Computed values

the elementary step N₂H₄* ⟶ NH₂NH* + H* on a Ru(0001) surface precovered with 2,3-dimethylbutadiene at 1.3 nm⁻² (1.59 nm² cell, dmbd: 2,3-dimethylbutadiene) was studied in rev-vdW-DF2 (remark: not checked against measurements), where its Δ_rE for separately adsorbed species equals -0.75 eV.
An ordered monolayer of the carboxylic acid C8H8O2 (R-COOH → RCOO* + H*, R = benzyl, H* on a surface anion) on adsorbate-free AlN(101̄0) (3.24 molecules/nm², 1 per cell) was studied in rev-vdW-DF2 (remark: this kind of calculation missed its lab check; such changes were mostly too negative), where its change in work function after coating, taken as the vacuum-level step with band bending neglected equals -1.35 eV.
Within DD-r2SCAN, S on O's site next to Y on Hf's site in monoclinic HfO2 (space group P21/c) (in its lowest form at each charge) (remark: not checked against measurements) is found to have a (-/+) CTL above the VBM of 2.66 eV, a pressure coefficient of the (+1/-1) transition level relative to the valence band maximum of -25 meV/GPa and a rate of change with pressure of E_C − E_T for the (+1/-1) level of 33 meV/GPa.
Within RPBE//rev-vdW-DF2, CHC on Al/Ru-terminated RuAl(110) (remark: the same calculation in rev-vdW-DF2 missed its lab check) is found to have a formation energy w.r.t. CH₄(g) + H₂(g) of 3.00 eV.
Mo((CH₃)₃CN)2Cl₂* -> Mo(CH₃C(CH₂)(CH₃)N)((CH₃)₃CN)Cl₂* + H* on Mo(110) with 14.3×10¹⁴ Al cm⁻² preadsorbed (surface cell area 1.75 nm²) was studied in harmonic transition-state theory on r2SCAN+rVV10//rev-vdW-DF2 (remark: the same calculation in rev-vdW-DF2 missed its lab check on clean surfaces' barriers; may be too fast, as any rise to the separated fragments isn't counted), where its log10 γ at 300 °C, γ = reaction probability per gas-surface collision equals 0.0.
A Mn_Bi center in orthorhombic SrBi₂Ta₂O₉ (space group #36) was studied in DFT-HSE06, where its nearest-neighbour Mn–O distance, charge state +4 equals 1.53 angstrom, its displacement of Mn from the lattice site in charge state +4 equals 0.94 angstrom, its nearest-neighbour Mn–O distance, charge state +3 equals 1.53 angstrom, its displacement of Mn from the lattice site in charge state +3 equals 0.89 angstrom, its nearest-neighbour Mn–O distance, charge state +1 equals 1.80 angstrom and its displacement of Mn from the lattice site in charge state +1 equals 1.71 angstrom.
Within DFT-HSE06, a B_Al center in cubic Ga₃AlP₄ (space group #215) (ordered alloy) is found to have a nearest-neighbour B–P distance, charge state 0 of 2.06 angstrom and a displacement of B from the lattice site in charge state 0 of 0.01 angstrom.
SiH3(NMe2) adsorbed on bare tetragonal SrTiO3(001), TiO2-ended (not dissociated, surface concentration 0.83E14 cm-2) was studied in rev-vdW-DF2//r2SCAN+rVV10 (remark: not checked against measurements; the real surface's reconstruction is left out), where its ΔE_ads (negative means binding) equals -1.94 eV.
A C atom (in C6H18N3Ta; bonded to 3 H and N; one of 6 alike) of the adsorbed product of the step O-H* + O-Ta(NMe2)4* → (O)2Ta(NMe2)3* + HNMe2 (earlier: Ta(NMe2)5 binds at O-H and loses NMe2 as HNMe2) on amorphous Ta₂O₅ with a surface OH density of 4.7 nm⁻² (surface coverage 0.79 nm⁻²) was studied in r2SCAN+rVV10 (remark: one small patch, and a learned potential made the glass; the surface is metastable, as it has a lower form; the product may have lower forms), where its shortest C–H bond length equals 1.09 angstrom, its length of the longest carbon–hydrogen bond equals 1.10 angstrom, its C-N bond distance equals 1.45 angstrom and its perpendicular height above the outermost heavy atom of the adsorbate-free substrate equals 0.1 angstrom.
Ca-doped tetragonal (P42/nmc) Hf₀.₅Zr₀.₅O₂ with Ca on 6.25% of cation sites and compensating vacancies on 3.12% of O sites (in-plane lattice fixed to the polar phase's (001) plane at -2% biaxial strain, most stable orientation of this phase, one Hf₁₅Zr₁₅Ca₂O₆₂ special quasirandom structure) was studied in DFT-PBEsol (remark: the same calculation in r2SCAN+rVV10 missed its lab check; the tetragonal cell is distorted, and is tetragonal only on average), where its energy difference from the polar Pca2_1 film, E − E_film(Pca2_1) equals -22.2 meV per formula unit.
The O_N-V_N complex in GaN (overall spin moment 0 μB when the defect charge is +2, 1 μB when it is +1, metastable arrangement when it is +2) was studied in HISS (remark: the pair isn't bound at some charges; such barriers missed their lab check, and real ones can be far lower), where its Marcus barrier for electron capture in charge state +2 equals 0.02 eV, its classical barrier to hole trapping by the defect in charge state +1, from configuration-coordinate curves equals 1.47 eV and its non-radiative hole-capture barrier by Marcus theory, starting from charge state +1 equals 1.38 eV.
Within r2SCAN with semicore states, an O atom (bonded to 1 Ga and 2 Zn at 1.81 to 1.98 Å) in a-Ga-Zn-O (cation ratio Ga:Zn = 1:2) (defect-free, melt-quenched sample 3) (remark: such values missed their lab check; a learned potential made the glass; the sign means little, as η is near 1) is found to have a ¹⁷O quadrupolar coupling constant C_Q of 4.81 MHz.
Within HSE06 ΔSCF on r2SCAN geometries, the Al_Zr-Y_Zr complex in baddeleyite (ZrO₂) (charge -2, atom: Al with 6 O at 1.87 to 2.11 Å, part of the defect) (remark: such values missed their lab check, which had only other elements) is found to have a ΔE_B(Al 2p) relative to Al_Zr (q = -1) of -0.35 eV.
an orthorhombic (Pca2_1) Hf₀.₅Zr₀.₅O₂(001) ferroelectric capacitor with Ti-terminated TiN(111) electrodes at zero bias (8 cation planes thick, ordered alloy, rock-salt TiN strained to fit the film, abrupt single-domain model, polarization counted from cubic fluorite, with 1/2 O removed and 1/2 F added for each outermost cation at its top interface, polarized away from the top interface, planes counted from the interface that the polarization points away from) was studied in r2SCAN+rVV10 (remark: not checked against measurements; the film became distorted at an interface), where its local density of states at the Fermi energy in cation plane 7 equals 0.063 per eV per cation and its local density of states at the Fermi energy in cation plane 8 equals 0.34 per eV per cation.
An In atom (with a share of the trapped electrons; neighbours O at 2.21, 2.26 and 2.31 Å; nearest metal Zn at 2.75 Å; 1.64 Å from the defect) at an O vacancy holding one H (charge -1; as H on metal; the missing O was bonded to 1 In, 1 Ga and 1 Zn; nearest metals In at 1.6 Å, Zn at 1.9 Å, Ga at 2.1 Å, Ga at 3.1 Å and Ga at 3.3 Å) in amorphous multicomponent oxide with In, Ga and Zn cations in a mole ratio of 1:2:1 was studied in r2SCAN ΔSCF (remark: not checked against measurements; a learned potential made the glass; it may ionize in a larger cell; metals trap two of the electrons, and in HSE06 such forms are almost never as stable as charge +1; includes a lasting rearrangement of the glass; without the cell's charged background, about 0.2 eV higher per unit of positive charge), where its core-electron binding energy shift ΔCEBE of In 3d from the In mean in the defect-free film equals -0.58 eV.
An O atom (bonded to 1 Si at 1.71 Å and 2 Hf at 2.11 to 2.17 Å; 3.4 Å from the defect's centre; at the interface) at interstitial H (charge +1; 1.5 Å into the amorphous SiO2 from the interface) in a stack of monoclinic HfO₂(001)/amorphous SiO₂ stack was studied in r2SCAN ΔSCF on HSE06 geometries (remark: atoms' shifts narrowly missed their lab check; one small model of the interface), where its O 1s binding energy shift with respect to the average peak position within the monoclinic HfO₂ without the defect equals 0.58 eV.
Within r2SCAN+rVV10, the reaction O-H* + AlMe3 → O-AlMe2* + CH4 (first ligand exchange) on chlorinated α-Al₂O₃(0001) (5.1 nm⁻² terminal Cl, 5.1 nm⁻² bridging OH) (1.37 nm² supercell) is found to have a Δμ_z per cell (z outward, surface after the step minus surface before, any gaseous product removed) of 0.24 e Å.
the deposition of Mo₅Si₃(s) from 5 Mo(C₆H₆)₂(g), 3 SiHCl₃(g) and 3 H₂(g) with release of 10 C₆H₆(g) and 9 HCl(g) was studied in rev-vdW-DF2 (remark: this method missed its lab check, putting depositions too far uphill), where its reaction energy without zero-point or thermal corrections equals -3.76 eV, its ΔG_rxn (200 °C, each gas at 1 bar) equals -9.58 eV, its ΔG_rxn (300 °C, each gas at 1 bar) equals -10.78 eV and its ΔG_rxn (400 °C, each gas at 1 bar) equals -11.98 eV.
Within DFT-PBEsol, a single Al adatom on the Al_0.75Ti_0.25 surface alloy on Al(111) (alloyed in the top layer only) (remark: the same calculation in r2SCAN+rVV10 missed its lab check on metal adatoms; the added element's arrangement is assumed) is found to have an atomic adsorption energy with respect to the isolated atom (negative means binding) of -2.757 eV.
Within HSE06 (partly with r2SCAN force constants) + T-matrix, interstitial N in C (space group Fd-3m) (neutral, 1 unpaired electron) (remark: not checked against measurements; leaves out scattering by the defect's spin or reorientation; from a small supercell, whose images affect the defect strongly) is found to have a frequency of the lowest phonon-scattering resonance, sharp or broad, determined from scattering phase shifts of 11 THz.
The recoil ejection of F from the surface of TiN(100) after 2.8 per nm² N-to-3 F replacements on the bare surface (F bonded to 4 Ti atoms of the slab and 2.13 Å lower than the highest atom, initial velocity along the outward normal, 0.71 nm² supercell, T = 0 K) was studied in r2SCAN molecular dynamics (remark: not checked against measurements; the fragment may still share charge with the slab where its flight was stopped; a weaker kick sends it skimming sideways, and might free it in the end; from the kinematics of one elastic head-on hit from behind, so not a sputtering threshold), where its binary-collision lower limit on the He ion energy needed for the threshold recoil equals 13.2 eV, its binary-collision lower limit on the Ne ion energy needed for the threshold recoil equals 7.59 eV, its binary-collision lower limit on the Ar ion energy needed for the threshold recoil equals 8.68 eV, its binary-collision lower limit on the Kr ion energy needed for the threshold recoil equals 12.6 eV, its binary-collision lower limit on the Xe ion energy needed for the threshold recoil equals 17.2 eV and its electron energy at which the maximum energy transfer T_max equals the threshold recoil energy equals 61.9 keV.
A Ni_Mg center in MgO (spin magnetic moments of 1 and 2 μB in charge states +1 and 0, respectively) was studied in HSE06 + one-dimensional multiphonon theory (remark: the carrier changes its orbital on the way; from an extrapolated curve; other routes probably dominate; such values missed their lab check badly, and real capture can be far faster), where its direct multiphonon hole capture cross-section at 300 K, charge state 0 equals 4.5e-19 cm², its direct multiphonon hole capture cross-section at 150 K, charge state 0 equals 6.4e-19 cm², its direct multiphonon hole capture cross-section at 450 K, charge state 0 equals 3.5e-19 cm², its hole capture coefficient C_p at 300 K by direct multiphonon capture, initial charge state 0 equals 3.5e-12 cm³/s and its E_a of the hole-capture cross-section σ_p(T) around 300 K (initial charge state q = 0) equals -0.01 eV.
Within ωB97M-V/SMD//B3LYP-D4 with 12 explicit outer waters, [Sr(C₂HO₄)(H₂O)₆]⁺(aq) (dodecahedral, singlet, ligand bound by 2 carboxyl O, protonated at carboxyl O; ligand, in any protonation state: oxalate) is found to have a net IAO charge on the outer-sphere waters of 0.35 e.
Within ωB97M-V//ωB97X-D3(BJ), the gas-phase dissociation LaCp2Br⁺ → LaCp2⁺ + Br (remark: not checked against measurements) is found to have a dissociation energy at 0 K of 1.27 eV.